We ran rigid-ion Morse (force field) on monoclinic ZrO2 (P21/c, #14) (+1.5% isotropic strain within the (001) plane) and found that its ΔE vs. the undeformed cell is 8.704 meV atom⁻¹ and its average in-plane stress (tensile positive) is 7.824 GPa.
We ran MACE-MPA-0 (machine-learned potential) on monoclinic Ga2O3 and found that its energy difference ΔE with respect to the R-3c phase is -28.20 meV atom⁻¹.
When hexagonal SrPtAs (P63/mmc, #194) is calculated with PET-OMat-S (machine-learned potential) (remark: without LO-TO splitting), the top zone-centre optical mode is 202 cm-1.
When monoclinic LuGa2AlO6 (Cm, #8) (-1.5% isotropic strain within the (001) plane) is calculated with HSE06@PBE, the calculated band-gap energy is 4.7 eV.